Calculated properties

Task: estimate the optB88-vdW result for K<sub>3</sub>ClBr<sub>2</sub> in P-3m1, trigonal.
Answer: calculated E<sub>g</sub> 4.49 eV